FeRuSc4 (I422, tetragonal), under an applied pressure of 4 GPa
functional: PET-OMat-S (machine-learned potential)
cell volume per atom: 18.5 A^3/atom